crystal  system  theory  remark  principal ²⁷Al hyperfine coupling of smallest magnitude [MHz]  principal ²⁷Al hyperfine coupling of second-largest magnitude [MHz]  aluminum-27 A-tensor principal value with the largest magnitude [MHz]
wurtzite AlN  complex of substitutional Be on the Al site and substitutional Ti on the Al site, charge -1, spin 1/2, about Cs symmetry, nucleus: Al with 4 N at 1.88 to 1.90 Å, 2.94 Å from the atom with the most spin, mean of 2 alike  HSE06  the isotropic part lacks core polarization  12.8  13.7  15.1
alpha-Al₂O₃  complex of substitutional Ca on the Al site and substitutional Hf on the Al site, charge -1, spin 1/2, about C3 symmetry, nucleus: Al with 6 O at 1.84 to 2.01 Å, 3.52 Å from the atom with the most spin, mean of 3 alike  HSE06  the isotropic part lacks core polarization  1.96  2.15  3.79